First-principles data

NdAl3C3 (space group R3m) by r²SCAN+rVV10 (remark: 4f moments left out) → magnetic moment 0.00 μB per atom
AgInSi2As4 (space group I-4) by r²SCAN+rVV10 → magnetic moment 0.00 μB per atom
Cu3AsS4 (space group I-42m) by r²SCAN+rVV10 → magnetic moment 0.00 μB per atom
Ba5La3As6 (space group P1) by DFT-r2SCAN → magnetic moment 0.00 μB per atom
Ag2AuTl2In4 (space group I4/mmm) by DFT-r2SCAN → magnetic moment 0.00 μB per atom
VI2 (space group Pnnm) by DFT-r2SCAN → magnetic moment 1.00 μB per atom
Na4Ca4La2O9 (space group Cmmm) by DFT-r2SCAN → magnetic moment 0.00 μB per atom
LiTlHgSe2 (space group P42/mmc) by r²SCAN+rVV10 → magnetic moment 0.00 μB per atom
NiFeCrO4 (space group Imma) by DFT-PBE → magnetic moment 0.00 μB per atom; vs experiment: NiFeCrO4 (Fd-3m): saturation moment per atom = 0.11 μB (per formula unit, saturation at 0 K, magnetization)
SrCa2SnO (space group P4/mmm) by DFT-r2SCAN → magnetic moment 0.00 μB per atom
Fe2InCrSe6 (space group C2/m) by DFT-r2SCAN → magnetic moment 0.30 μB per atom
HfSi (space group Fm-3m) by DFT-PBE → magnetic moment 0.00 μB per atom
Mn2TeO6 (space group Pmn21) by DFT-PBE → magnetic moment 0.00 μB per atom
Li3Fe(PO4)2 (space group C2/m) by r²SCAN+U → magnetic moment 0.00 μB per atom
CaEuN2 (space group C2/m) by DFT-r2SCAN → magnetic moment 0.00 μB per atom
BaThO3 (space group I4/mcm) by DFT-HSE06 → magnetic moment 0.00 μB per atom
AgBr2 (space group I-4) by HSEsol → magnetic moment 0.00 μB per atom
Ca7UP2 (space group R-3m) by DFT-r2SCAN → magnetic moment 0.00 μB per atom
Cu2BeGeTe4 (space group I-4) by r²SCAN+rVV10 → magnetic moment 0.00 μB per atom
KAlGe3O8 (space group P42/m) by r²SCAN+rVV10 → magnetic moment 0.00 μB per atom
K2Cu(SO4)2·2H2O (space group P21/c) by r²SCAN+rVV10 (remark: the magnetic order is undecided) → magnetic moment 0.05 μB per atom
TbIn4Te5 (space group R-3m) by r²SCAN+rVV10 (remark: 4f moments left out) → magnetic moment 0.00 μB per atom
IrSbP (space group P21212) by r²SCAN+rVV10 → magnetic moment 0.00 μB per atom
PtBr2 (space group Immm) by r²SCAN+rVV10 → magnetic moment 0.00 μB per atom